DFT results

Within r2SCAN, a Fe_Mo center in CrMo₂W [P4/mmm, no. 123] (1-in-16 replacement) (remark: doubtful: the cells may be in different spin or electronic states, so their differences needn't come from the stated change) is found to have a mean distance from the doped site to its 14 nearest neighbours of 2.840 Å and a change in volume per atom of -0.366 %. A Li_Mg center (next to 6 Mg and 8 Zn) in Zn₄PtMg₅ [P4/mmm, no. 123] (1-in-20 replacement) was studied in r2SCAN, where its mean distance from the doped site to its 14 nearest neighbours equals 2.941 Å and its change in volume per atom equals -0.791 %. A Ta_Nb center in Ru₂NbTi [P4/mmm, no. 123] (1-in-8 replacement) was studied in r2SCAN (remark: doubtful: the cells may differ in a second way, such as a distortion that only some of them made, so their differences needn't come from the stated change), where its mean distance from the doped site to its 14 nearest neighbours equals 2.887 Å.